Calculated properties

PBEsol on HSE06 geometries run on HfZrO4 (space group Pc), Ga on Hf's site next to a vacancy of O, polar orthorhombic phase, Hf and Zr in alternate (001) planes, charge 0, spin 1/2, on the O site with 2 Hf and 1 Zr at a mean 2.11 Å, about C1 symmetry, nucleus: Hf with 6 O at 2.00 to 2.23 Å, 3.97 Å from the atom with the most spin (remark: this charge is never the stable one; the isotropic part lacks core polarization) finished: isotropic hyperfine coupling constant of ¹⁷⁷Hf = 13.9 MHz, ¹⁷⁷Hf anisotropic hyperfine parameter b (A∥ = a + 2b) = 2.47 MHz
r2SCAN on r2SCAN+rVV10 geometries run on bare Si0.5Ge0.5(100), with buckled dimers (p(2×2)), surface Si atom (bonded to Si and 2 Ge, and to C of the adsorbate; 0.5 Å below the adsorbate-free surface's top heavy atom) beside intact adsorbed RuCp2, coverage 0.82 per nm² (remark: one random arrangement of the alloy; partly dissociated, with a bond stretched by over 18%) finished: Bader atomic charge q(Si) in the electronic ground state = 0.76 e, Bader atomic charge q(Si) in the core-hole final state, hole charge counted = -0.38 e
harmonic transition-state theory on rev-vdW-DF2 run on elementary step Si2H6(ads) + Cl(ads) → SiH3SiH2(ads) + HCl(ads) on tetragonal MoSi2(112) (Si termination) precovered with 8.1 Cl nm⁻², 1.24 nm² cell (remark: this method missed its lab check on clean surfaces' barriers; the surface itself rearranges; the layer has a lower arrangement that the search missed; the barrier may be too high, as the path starts above the reactants' lowest state; the layer rearranges into a higher form than its reference, and a lower one may exist; may include a further rebuilding of the surface) finished: log10(kf/s⁻¹) at 200 °C, per site at unit coverages = -7.0, log10(kf/s⁻¹) at 300 °C, per site at unit coverages = -3.6, log10(kf/s⁻¹) at 400 °C, per site at unit coverages = -1.3
harmonic transition-state theory on rev-vdW-DF2 run on Ir(100)-mediated conversion of Ir(cyclo[C(CH2)CHCHCHCH])(1,3-CHD)* to Ir(1,3-CHD)* and cyclo[C(CH2)CHCHCHCH]*, chd: 1,3-cyclohexadiene (remark: this method missed its lab check on barriers; an adsorbate's ring lies on the surface, and has nearly left its metal; the barrier may be far too high, as the path may not begin at the reactant's lowest pose) finished: log10 of the rate constant of the forward reaction in s⁻¹ at 200 °C = -0.9, log10 of the rate constant of the forward reaction in s⁻¹ at 300 °C = 1.4, log10 of the rate constant of the forward reaction in s⁻¹ at 400 °C = 3.0
rev-vdW-DF2 run on reaction Rh(Me-amd)(CO)2* → Rh(CO)2* + Me-amd* on Rh(111) precovered with 5.7 NH per nm², 1.57 nm² cell, Me-amd: N,N'-dimethylacetamidinate (remark: the barrier may be too high, as the path starts above the reactants' lowest state) finished: r(Rh···N) of the scissile bond in the transition structure = 2.29 Å, ν_imag of the transition state (magnitude, slab frozen) = 41 cm^-1, net Bader charge of the adsorbate at the transition state = -0.65 e, ZPE correction to the forward barrier = -0.02 eV
HSE06 run on wurtzite AlN (space group P63mc), S on N's site next to a vacancy of N, in its lowest form at each charge (remark: not checked against measurements) finished: ε(−/0) − Ev = 4.92 eV, pressure dependence of the (0/-1) level above EV, d(ET − EV)/dP = 8 meV/GPa, pressure coefficient of EC − ε(0/-1) = 36 meV/GPa
r2SCAN run on MgO (space group Fm-3m), cleavage on the (111) plane, with a stepped cut in a cell of 5.93 × 5.93 Å at 60° (remark: not checked against measurements; may depend on the slab's thickness) finished: relaxed cleavage energy (sum over both faces, most stable structure found in r2SCAN) = 5.17 J m⁻²
r2SCAN+rVV10 run on clean amorphous HfO2 surface, etch step NF3(g) → 2 F (each on 1 Hf) + NF (on 1 O), with the surface's Hf-O parted (NF3 breaking its N-F bond), 1.19 nm² cell (remark: not checked against measurements; one patch of a glass that a learned potential made) finished: activation energy from the adsorbed state = 0.05 eV, ETS relative to the separated reactants = -0.55 eV, reverse activation barrier, Ea,rev = 4.50 eV, effective barrier, defined as the largest rise from any state to a later state = 0.05 eV